formula & theory & remark & bond dissociation energy at 0 K [eV] \\
\hline
the gas-phase dissociation GeF2Cl2 → GeF2Cl + Cl & r2SCAN-D4//ωB97X-D3(BJ) & not checked against measurements & 3.85 \\